Calculated properties

Q: What does DFT (PBE) give for ordered Sn0.25Si0.25Ge0.5 (P3m1, No. 156) (P = 3 GPa)?
A: The relative change in volume ΔV/V0 is -4.657 %.

Q: What does DFT (PBE) give for Sn5S3Se2 (Imm2) (remark: doubtful)?
A: The average electron effective mass is 0.14 mₑ.

Task: estimate the DFT (PBEsol) result for PdAuSn8 (C222, No. 21) (-1% biaxial strain parallel to (001)).
Answer: mean biaxial stress (tension positive) -1.365 GPa

Q: What does MACE-MPA-0 (machine-learned potential) give for B4NAsSb2 (R3m, No. 160)?
A: The lowest ω_opt(Γ) (< 0 if imaginary) is -336.3 cm^-1.